First-principles data

| formula | space group | theory | result |
|---|---|---|---|
| tetragonal NaPu(SO4)2 | I-4 | DFT-r2SCAN | S–O nearest-neighbor distance 1.48 Å; Pu–O nearest-neighbor distance 2.50 Å; Na–O nearest-neighbor distance 2.52 Å |
| cubic Y4Sb3Te | Pm-3m | r²SCAN+rVV10 | Y–Sb nearest-neighbor distance 3.08 Å; Y–Te nearest-neighbor distance 3.08 Å |
| Ca3PtZn8 | R-3m | DFT-r2SCAN | shortest Zn–Zn bond length 2.61 Å; Pt–Zn nearest-neighbor distance 2.68 Å; Ca–Zn nearest-neighbor distance 3.11 Å |
| tetragonal YZrAs2 | P4/mmm | DFT-r2SCAN | Y–As nearest-neighbor distance 2.81 Å; Zr–As nearest-neighbor distance 2.81 Å |
| AuTiS2 | R-3m | DFT-r2SCAN | Au–S nearest-neighbor distance 2.33 Å; Ti–S nearest-neighbor distance 2.43 Å |
| monoclinic Ca3USc2P6 | C2/m | DFT-r2SCAN | U–P nearest-neighbor distance 2.66 Å; Sc–P nearest-neighbor distance 2.71 Å; Ca–P nearest-neighbor distance 2.90 Å |
| monoclinic Cu3Au4Zn2 | C2/m | DFT-r2SCAN | Cu–Zn nearest-neighbor distance 2.61 Å; Cu–Au nearest-neighbor distance 2.65 Å; Au–Zn nearest-neighbor distance 2.66 Å |
| Y3Ag2In | P4/mmm | DFT-r2SCAN | Y–Ag nearest-neighbor distance 3.13 Å; Y–In nearest-neighbor distance 3.25 Å |